Calculated properties

Crystal & Case & Functional & Remark & Core-level S 2p binding-energy shift (relative to the perfect crystal) [eV] & Initial-state part of the S 2p shift (relative to the perfect crystal) [eV] & Final-state (screening) part of the S 2p shift (relative to the perfect crystal) [eV] \\
\hline
zinc blende ZnS & hydrogen interstitial, charge +1, atom: S with 1 H at 1.35 Å and 3 Zn at 2.40 to 2.41 Å, 1.3 Å from the defect & r²SCAN ΔSCF & such values missed their lab check, which had only other elements & 1.68 & 1.42 & 0.26 \\